## T-phase (P42/nmc) HfO2 (101) film with 6 layers of metal ions and vacuum on both sides, indexed on a 3.6 × 3.6 × 5.2 Å cell, bare, doped with 1 Ti for Hf per 45 Å² cell, dopants in the second cation layer
r2SCAN on r2SCAN+rVV10 geometries results
remark: not checked against measurements; the doped film is only metastable
dopant solution energy (rutile TiO2 consumed, monoclinic HfO2 formed): 0.097 eV per Ti
change in vacuum-level discontinuity on dopant incorporation (surface near the dopants minus remote surface): 0.01 eV

## a free-standing (-111) film of 6 cation layers cut from monoclinic (P21/c) Hf0.5Zr0.5O2, Hf and Zr in alternate planes, bare, doped with 1 Ti for Hf per 44 Å² cell, dopants in the middle layers
PBEsol on r2SCAN+rVV10 geometries results
remark: not checked against measurements
dopant solution energy (rutile TiO2 consumed, monoclinic HfO2 formed): 0.301 eV per Ti
magnitude of the dopant-induced change in the vacuum potential step across the slab: 0.10 eV

## free-standing (001) slab of polar orthorhombic (Pca21) ZrO2 with 6 cation layers, polar axis c, 1×2 cell, with 2 × (OH⁻ added on the positive face and H⁺ added on the negative face), doped with 1 Ti for Zr per 53 Å² cell, dopants in the middle layers
one-shot HSE06 on r2SCAN+rVV10 orbitals and geometries results
remark: not checked against measurements
dopant solution energy (rutile TiO2 consumed, monoclinic ZrO2 formed): 0.343 eV per Ti